Simulation summary

Calculations on the band of the Ge-B stretch of BH2 bonded to two Ge (the lower in wavenumber of 2 such; one mode per cell) at the reacting site after the step BH3(g) → BH2* + H* (at the two atoms of one dimer (bare Ge and bare Ge)) on (2×1) reconstruction of clean Si(001) (2.4 nm² surface cell) with rev-vdW-DF2 (remark: the product may have lower forms) yield a harmonic wavenumber of 327 cm-1.

With HSE06-D3//r²SCAN+rVV10, we obtain for PH₃ on fluorinated MgO(111) with bridging F at a surface density of 13.1 nm⁻² (not dissociated, surface concentration 1.09E14 cm-2) (remark: not checked against measurements) an adsorption energy (negative if bound) of -0.24 eV.

With HISS, we obtain for a complex of a C substitutional on Si and a Hf substitutional on Si in beta-trisilicon tetranitride (spin-polarized, total moment 1 μB at charge state +1 and 0 μB at charge state 0, not the lowest-energy structure but a metastable one at charge state +1) (remark: such values missed their lab check) a relaxation energy (charge +1, from the geometry of charge 0) of 0.96 eV, a Huang Rhys factor (charge +1, from the geometry of charge 0) of 25, an effective phonon energy (charge +1, along the +1/0 configuration coordinate) of 32 meV, a relaxation energy (charge 0, from the geometry of charge +1) of 1.06 eV, a Huang Rhys factor (charge 0, from the geometry of charge +1) of 26 and an effective phonon energy (charge 0, along the +1/0 configuration coordinate) of 35 meV.

Calculations on an F atom (bonded to C, and to Hf of the surface) of intact adsorbed CF2 on monoclinic HfO₂(1̄11) hydroxylated to 2.3 bridged and 2.3 terminal OH groups/nm² (adsorbate coverage of 0.76 per nm²) with r²SCAN ΔSCF on r²SCAN+rVV10 geometries (remark: its lab check passed, but had no case like this; at best metastable, as a reacted form is lower; a bond of the surface opens) yield a core-level F 1s binding energy (from the vacuum level of the adsorbate-free surface, calibrated to one measured line) of 690.90 eV.

With r2SCAN meta-GGA, we obtain for aluminium arsenide (#216) (under uniaxial compression along [100], all other stress components relaxed) a transverse strain (along [010], at 24% compressive strain) of 9.5 %, a transverse strain (along [010], at 26% compressive strain) of 10.3 %, a transverse strain (along [010], at 28% compressive strain) of 11.2 % and a transverse strain (along [010], at 30% compressive strain) of 12.1 %.

With DFT (PBEsol), we obtain for diffusion of the pair of substitutional Si and a vacancy on Rh sites along the Σ5 (310)[001] symmetric tilt grain boundary in CsCl-type RhAl (remark: not checked against measurements) a migration barrier (along [001]) of 1.49 eV.

Calculations on a complex of a Sc substitutional on Ga and a Si substitutional on Ga in hexagonal gallium mononitride (charge +1, atom: N with 1 Si at 1.75 Å, 2 Ga at 1.99 to 2.00 Å and 1 Sc at 2.12 Å, 1.8 Å from the defect) with HSE06 ΔSCF on r²SCAN geometries (remark: such values missed their lab check) yield a core-level N 1s binding-energy shift (relative to the perfect crystal) of 0.51 eV.

Calculations on interstitial Cr in ZrSi2 (Cmcm) with optB86b-vdW on r²SCAN geometries (remark: not checked against measurements) yield a solution energy (against bulk Cr) of 0.45 eV.

With r²SCAN+rVV10, we obtain for the reaction Zr(NEtMe)4 → Zr(NEtMe)3* + NEtMe* (dissociative adsorption) on bare α-Al2O3(0001) (cell area 1.37 nm²) (remark: charges from the smooth valence density) a total Bader charge of the atoms that came from the gas (at the transition state) of -0.11 e and a total Bader charge of the atoms that came from the gas (with the products adsorbed) of -0.16 e.

Calculations on Au impurity in hafnium(IV) carbide (#225) (rich limits from the elemental reference phases or the onset of spontaneous vacancy formation, neglecting secondary compound phases) with PBEsol on r²SCAN geometries (remark: not checked against measurements) yield an equilibrium activation energy of diffusion as an interstitial, from its most stable site (Hf-rich) of 7.86 eV and an equilibrium activation energy of diffusion as an interstitial, from its most stable site (C-rich) of 6.64 eV.

Calculations on Rh(CH2CHCH2)3 adsorbed on Rh(211) precovered with 7.9 O per nm² (1.78 nm² cell) with r²SCAN+rVV10//rev-vdW-DF2 (remark: the same calculation in rev-vdW-DF2 missed its lab check on clean surfaces; an adsorbed state may be short-lived; it may split as it lands; the slab's lower magnetic state isn't used; it binds differently on the clean surface) yield a change in adsorption energy from the clean surface (positive if weaker) of 2.46 eV.

With r²SCAN+rVV10, we obtain for Pd_5 cluster adsorbed on a freestanding MoS₂ monolayer with a top-side S vacancy concentration of 1/16 (most favorable adsorption geometry found, cluster unreacted with the surface) (remark: this method missed its lab check; this method wrongly makes the bulk metal magnetic) an energy per atom relative to the bulk metal of 1.13 eV.